First-principles data

We ran r²SCAN on HSE06 geometries on Zr replacing Si in alpha-quartz SiO2 (P3221) (charge -1, spin 1/2, about C2 symmetry, nucleus: O with 2 Si at 1.61 to 1.62 Å, 3.52 Å from the atom with the most spin, mean of 2 alike) (remark: a lower, rearranged state exists; in a test radical the isotropic part was over 25% off the all-electron value) and found that its a_iso(¹⁷O) is -14.1 MHz and its anisotropic ¹⁷O hyperfine coupling constant b (A∥ = a + 2b) is -0.67 MHz. We ran DD-PBE0 on HSE06 geometries on Al replacing Hf in monoclinic HfO2 (charge +1, spin 1, about C1 symmetry, nucleus: O with 3 Hf at 2.14 to 2.20 Å, 2.6 Å from the atom with the most spin) (remark: a lower, rearranged state exists) and found that its a_iso(¹⁷O) is -23.3 MHz, its anisotropic ¹⁷O hyperfine coupling constant b (A∥ = a + 2b) is -58.0 MHz, its ¹⁷O nuclear quadrupole coupling e²Qq/h is -12.2 MHz and its atomic spin population (Voronoi partitioning) is 0.744 electrons. When the complex formed by F replacing O and a Zn-site vacancy in B4 ZnO (charge +1, spin 1, about Cs symmetry, nucleus: O with 4 Zn at 1.95 to 1.98 Å, 3.02 Å from the atom with the most spin, mean of 2 alike) is calculated with HSE06, the a_iso(¹⁷O) is -1.88 MHz, the anisotropic ¹⁷O hyperfine coupling constant b (A∥ = a + 2b) is -2.95 MHz, the ¹⁷O nuclear quadrupole coupling e²Qq/h is -0.61 MHz, the η_EFG is 0.37, the atomic spin population (Voronoi partitioning) is 0.032 electrons and the site-projected net spin of s character (PAW sphere) is 0.001 electrons. We ran PBEsol on HSE06 geometries on Cu replacing Zr in monoclinic ZrO2 (P21/c) (charge +1, spin 1, about C1 symmetry, nucleus: O with 3 Zr at 2.08 to 2.19 Å and 1 O at 2.30 Å, 4.96 Å from the atom with the most spin) (remark: a lower, rearranged state exists) and found that its a_iso(¹⁷O) is -16.0 MHz, its anisotropic ¹⁷O hyperfine coupling constant b (A∥ = a + 2b) is -20.6 MHz, its ¹⁷O nuclear quadrupole coupling e²Qq/h is -3.72 MHz and its atomic spin population (Voronoi partitioning) is 0.265 electrons. We ran r²SCAN on HSE06 geometries on the complex formed by Si replacing Al and an O-site vacancy in α-Al2O3 (charge 0, spin 1/2, about C1 symmetry, nucleus: O with 1 Si at 1.81 Å and 3 Al at 1.88 to 1.98 Å, 1.81 Å from the atom with the most spin) (remark: this charge is never the stable one; in a test radical the isotropic part was over 25% off the all-electron value) and found that its a_iso(¹⁷O) is -55.7 MHz and its anisotropic ¹⁷O hyperfine coupling constant b (A∥ = a + 2b) is -5.53 MHz. We ran DD-PBE0 on HSE06 geometries on Co replacing Ga in ZnGaInO4 (P2/m) (Ga and Zn ordered in rows, charge 0, spin 2, about Cs symmetry, nucleus: O with 1 Ga at 1.88 Å, 2 Zn at 1.97 Å and 1 Co at 2.16 Å, 2.16 Å from the atom with the most spin) and found that its a_iso(¹⁷O) is -9.45 MHz, its anisotropic ¹⁷O hyperfine coupling constant b (A∥ = a + 2b) is -3.92 MHz and its atomic spin population (Voronoi partitioning) is 0.075 electrons.